Calculated properties

Formula, Space group, Case, Functional, Remark, Result
m-ZrO2, -, "germanium-vacancy pair (Ge_{Zr}–Vac_{O}), charge -2, on the O site with 3 Zr at 2.05 to 2.16 Å, atom: Zr with 6 O at 2.05 to 2.30 Å, 2.2 Å from the defect", HSE06 ΔSCF on r2SCAN geometries, "such values missed their lab check, which had only other elements", Zr 3d XPS chemical shift relative to the defect-free host -1.73 eV
HfZrO4, Pc, "vacancy-hydrogen pair (Vac_{O}–H_{i}), polar orthorhombic phase, Hf and Zr in alternate (001) planes, charge +1, on the O site with 2 Hf at 2.04 to 2.14 Å and 1 Zr at 2.17 Å, atom: Zr with 6 O at 2.03 to 2.23 Å and 1 H at 2.26 Å, 2.3 Å from the defect", PBEsol ΔSCF on r2SCAN geometries, "such values missed their lab check, which had only other elements; the H fills the vacancy", Zr 3d XPS chemical shift relative to the defect-free host 0.13 eV
orthorhombic Hf0.5Zr0.5O2(100)/amorphous SiO2 stack, -, Zr atom (bonded to 6 O at 2.03 to 2.29 Å and 1 H at 2.15 Å; bonded to the added H; 1.1 Å into the orthorhombic Hf0.5Zr0.5O2 from the interface) at interstitial H (charge -1; 0.4 Å into the amorphous SiO2 from the interface) in a stack, r2SCAN ΔSCF on HSE06 geometries, atoms' shifts narrowly missed their lab check; one small model of the interface; the alloy is an ordered stand-in, Zr 3d core-level shift relative to the same atom in the defect-free structure -0.40 eV